First-principles data

YRh4Si2 [#136] / r2SCAN+rVV10 / density: 8.66 g/cm³ / energy above competing phases: 72 meV/atom / cohesive energy: 6.26 eV/atom / states at Fermi level: 0.45 per eV per atom
YGeH [#63] / r2SCAN / density: 5.77 g/cm³ / energy above competing phases: -41 meV/atom / cohesive energy: 4.26 eV/atom / states at Fermi level: 0.17 per eV per atom
YZnH [#129] / PBEsol / density: 5.16 g/cm³ / states at Fermi level: 0.38 per eV per atom
Ca2YOF5 [#44] / PBEsol / density: 3.93 g/cm³
K2Ta3O4F9 [#187] / r2SCAN / density: 5.35 g/cm³ / cohesive energy: 5.83 eV/atom
Ga2Br3Cl [#8] / r2SCAN+rVV10 / density: 3.81 g/cm³ / cohesive energy: 2.91 eV/atom
Rb2PtC2 [#164] / r2SCAN / density: 4.93 g/cm³ / energy above competing phases: -49 meV/atom / cohesive energy: 4.64 eV/atom
NaNbI2Cl6 [P-1] / optB86b-vdW / density: 3.27 g/cm³ / energy above competing phases: 47 meV/atom
ScZr2CTe [#63] / r2SCAN / density: 6.49 g/cm³ / energy above competing phases: 69 meV/atom / cohesive energy: 5.97 eV/atom / states at Fermi level: 0.43 per eV per atom
Au2ThF6 [#189] / r2SCAN / density: 9.25 g/cm³ / energy above competing phases: 284 meV/atom / cohesive energy: 4.55 eV/atom
MgRh3Al2 [P-3m1] / r2SCAN / density: 7.90 g/cm³ / energy above competing phases: -6 meV/atom / cohesive energy: 5.21 eV/atom / states at Fermi level: 0.19 per eV per atom
SiICl [#12] / r2SCAN / density: 2.99 g/cm³ / energy above competing phases: 66 meV/atom / cohesive energy: 3.13 eV/atom
LiCl [P63mc] / r2SCAN / density: 1.72 g/cm³ / energy above competing phases: -2016 meV/atom / cohesive energy: 3.51 eV/atom; vs measured: LiCl (Fm-3m): density 2.07 g/cm³ (theoretical density), cohesive energy 3.65 eV per atom (from formation heats)
CaPd2Al2 [#129] / PBEsol / density: 5.49 g/cm³ / states at Fermi level: 0.54 per eV per atom
ScRe2 [#194] / r2SCAN+rVV10 / density: 13.57 g/cm³ / energy above competing phases: -162 meV/atom / cohesive energy: 7.09 eV/atom / states at Fermi level: 0.66 per eV per atom
FrHBr2 [#12] / PBEsol / density: 4.87 g/cm³
Cs2GeS3 [C2/m] / r2SCAN+rVV10 / density: 3.61 g/cm³ / energy above competing phases: -43 meV/atom / cohesive energy: 3.64 eV/atom
LuAuS2 [#166] / r2SCAN+rVV10 / density: 7.36 g/cm³ / energy above competing phases: 54 meV/atom / cohesive energy: 5.06 eV/atom
BaRh2Ga2 [#139] / r2SCAN+rVV10 / density: 7.92 g/cm³ / energy above competing phases: 28 meV/atom / cohesive energy: 4.69 eV/atom / states at Fermi level: 0.27 per eV per atom
Li2HfS3 [#148] / r2SCAN+rVV10 / density: 4.55 g/cm³ / energy above competing phases: 22 meV/atom / cohesive energy: 4.92 eV/atom
Lu2NiSn6 [Cmmm] / r2SCAN+rVV10 / density: 8.93 g/cm³ / energy above competing phases: 96 meV/atom / cohesive energy: 4.22 eV/atom / states at Fermi level: 0.36 per eV per atom
Cs3SbSe4 [#161] / r2SCAN+rVV10 / density: 4.37 g/cm³ / cohesive energy: 3.05 eV/atom
LaCoSi2 [Cmcm] / PBEsol / density: 6.06 g/cm³ / states at Fermi level: 0.56 per eV per atom
MnFe2P [Fm-3m] / r2SCAN / density: 7.68 g/cm³ / energy above competing phases: 303 meV/atom / cohesive energy: 4.08 eV/atom / states at Fermi level: 0.49 per eV per atom
La4Si3 [#220] / r2SCAN / density: 5.21 g/cm³ / energy above competing phases: -18 meV/atom / cohesive energy: 5.01 eV/atom / states at Fermi level: 0.03 per eV per atom
Mg3AsBr3 [#221] / r2SCAN+rVV10 / density: 3.94 g/cm³ / energy above competing phases: 82 meV/atom / cohesive energy: 3.15 eV/atom
PbMg(CO3)2 [#148] / rev-vdW-DF2 / density: 4.96 g/cm³ / energy above competing phases: -1 meV/atom
BaMgPt [#62] / LDA / density: 8.08 g/cm³ / states at Fermi level: 0.34 per eV per atom
Li5Sb4 [#12] / r2SCAN+rVV10 / density: 4.45 g/cm³ / cohesive energy: 2.59 eV/atom / states at Fermi level: 0.277 per eV per atom
1T-ZrTe2 / r2SCAN+D4 / density: 6.08 g/cm³ / energy above competing phases: -78 meV/atom / states at Fermi level: 0.17 per eV per atom; vs measured: density 6.38 g/cm³
Pt4SiH2 [#65] / PBEsol / density: 16.54 g/cm³ / states at Fermi level: 0.28 per eV per atom
BiCl3 [#62] / r2SCAN+D4 / density: 4.92 g/cm³ / energy above competing phases: -259 meV/atom; vs measured: BiCl3 (Pna21): density 4.75 g/cm³ (given as specific gravity)